p(2×2)-O/Ir(111) (0.25 ML, fcc hollow), surface Ir atom (bonded to O and 9 Ir, and to Sn of the adsorbate; 1.2 Å below the adsorbate-free surface's top heavy atom) beside intact adsorbed Sn(NMe2)4, adsorbate coverage of 0.98 per nm² by r2SCAN+rVV10 (remark: partly dissociated, with a bond stretched by over 18%) => bond length d(Ir-O) 2.13 angstrom, shortest Ir–Ir bond length 2.61 angstrom, longest Ir–Ir bond length 2.90 angstrom, substrate–adsorbate bond distance d(Ir–Sn) 2.67 angstrom